Computed values

Al2CS (R3m), P substitutional on S, 14.3% P-doped by MS2 => mean density of states in a window of roughly ±0.4 eV centred on EF 0.154 states/eV per atom
Y3Pd4 (R-3), Au substituting for Pd (site 2 of 3), 6.25% Au by DFT-PBE => mean density of states in a window of roughly ±0.4 eV centred on EF 0.541 states/eV per atom
Cu3Sn (P6_3/mmc) by DFT-PBEsol => mean density of states in a window of roughly ±0.4 eV centred on EF 0.263 states/eV per atom
CoNiSi4 (P4/mmm), Ag substitutional on Ni, 1-in-4 replacement by RPBE => mean density of states in a window of roughly ±0.4 eV centred on EF 0.201 states/eV per atom
MoRu4 (P-6m2), Co substitutional on Ru (site 3 of 5), 12.5% Co-doped by LDA (VWN) => mean density of states in a window of roughly ±0.4 eV centred on EF 0.993 states/eV per atom, spin polarization near the Fermi level -1.64 %, maximum atom-resolved spin moment 1.087 μ_B
Co4NbTi (F-43m), neutral Ti-site vacancy, periodic cell with 24 atoms by DFT-PBE => mean density of states in a window of roughly ±0.4 eV centred on EF 1.485 states/eV per atom, spin polarization near the Fermi level -7.92 %, maximum atom-resolved spin moment 0.469 μ_B
CGeSi2 (Pmm2), N substitutional on C, 1-in-8 replacement by vdW-DF-cx => mean density of states in a window of roughly ±0.4 eV centred on EF 0.212 states/eV per atom
FO7Sb3 (Cmmm) by DFT (LDA) => mean density of states in a window of roughly ±0.4 eV centred on EF 0.086 states/eV per atom